First-principles data

| compound | system | functional | remark | result |
|---|---|---|---|---|
| (101)-oriented alpha-cristobalite SiO2 with 4.9 Q3 Si-OH surface sites per nm² | band of the O-H stretch of weakly hydrogen-bonded OH bonded to Si (the lower in wavenumber of 2 such; one mode per cell) at the reacting site before the step O-SiMe3* + AlMe3 → O-AlMe2* + SiMe4 (earlier: SiMe3(NMe2) binds at O-H and loses NMe2 as HNMe2), 1.6 nm² supercell | r2SCAN+rVV10 | such values missed their lab check in r2SCAN+rVV10; rough for a hydrogen-bonded group | ν_anh (Morse estimate) 3499 cm-1 |
| fluorinated monoclinic HfO2(-111), with 18.3 F per nm², after 4.6 exchanges per nm² of O for 2 F | one impact of a neutral 25 eV Ar atom, incident along the normal, on a line that passes 0.85 Å from F 2.1 Å below the top and 1.61 Å from Hf 2.9 Å below the top, slab at 0 K | r2SCAN molecular dynamics | not checked against measurements; one trajectory, not a mean | θf (scattered Ar, from normal) 22 °; total scattering angle of reflected Ar with respect to the incident beam direction 158 ° |
| amorphous oxide of Ga and Zn in the atomic ratio 5:1 | O atom (bonded to 3 Ga; 3.47 Å from the defect) at an O vacancy holding two H (charge 0; as two H on metals; the missing O was bonded to 2 Ga and 1 Zn; nearest metals Ga at 1.7 Å, Ga at 1.9 Å, Zn at 2.0 Å, Ga at 3.0 Å and Ga at 3.2 Å) | r²SCAN | such values missed their lab check; a learned potential made the glass | ¹⁷O NMR quadrupolar coupling parameter C_Q 4.88 MHz; ηQ 0.60 |
| Si | (F_i–Se_Si) defect complex, charge 0, spin 1/2, about Cs symmetry, nucleus: Si with 3 Si at 2.34 Å and 1 Se at 2.41 Å, 4.15 Å from the atom with the most spin | DD-PBE0 on HSE06 geometries | probably depends on the cell's size; sensitive to the k-mesh; the isotropic part lacks core polarization | isotropic ²⁹Si hyperfine parameter A_iso -3.38 MHz; axial component b of the ²⁹Si hyperfine tensor (A∥ = a + 2b) -6.11 MHz |